Calculated properties

Within DFT (LDA), MoVSn₂Se₈ (#10) (at 6 gigapascals) is found to have a density of electronic states g(E) within roughly 0.4 eV on either side of the Fermi level of 0.545 states/eV per atom.
ZrTiSi4 (Pmmn) (+3% biaxial strain in the (010) plane) was studied in DFT (LDA), where its density of electronic states g(E) within roughly 0.4 eV on either side of the Fermi level equals 0.291 states/eV per atom, its energy relative to the unstrained structure equals 20.89 meV/atom and its mean in-plane stress (negative in compression) equals 7.226 GPa.